According to HSE, Sr on Zr's site next to a vacancy of O in monoclinic ZrO2 [P21/c] (remark: the host may rearrange around Sr_Zr–v_O(+2)) has an ε(+2/0) − Ev of 0.89 eV and an Ec − ε(+2/0) of 4.32 eV.